DFT results

amorphous HfO2 with 6.7 F/nm², reaction Hf* + 4 F* + 4 SiI4(g) → Hf vacancy + HfI4(g) + 4 SiFI3(g) at a top Hf atom (originally bonded to 5 F and 1 O), 1.19 nm² slab cell by ωB97M-V//r²SCAN+rVV10 (remark: r2SCAN+rVV10 missed its lab check on which materials etch; one patch of a glass that a learned potential made; the surface is metastable, as it has a lower form) -> overall reaction energy per atom removed 3.55 eV
five-coordinate site of α-AlF3(01-12), reaction Al* + 3 F* + N2H4(g) → Al vacancy + AlF3(N2H4)(g) at a top Al atom (originally bonded to 5 F), 1.92 nm² slab cell by HSE06-D3(BJ)//r²SCAN+rVV10 (remark: not checked against measurements) -> overall reaction energy per atom removed 3.43 eV
fluorinated α-Al2O3(0001) with 15.3 F/nm², reaction Al* + 3 F* + DME(g) → Al vacancy + AlF3(DME)(g) (DME = 1,2-dimethoxyethane) at a top Al atom (originally bonded to 3 O and 3 F), 1.37 nm² slab cell by rev-vdW-DF2//r²SCAN+rVV10 (remark: not checked against measurements) -> overall reaction energy per atom removed 2.52 eV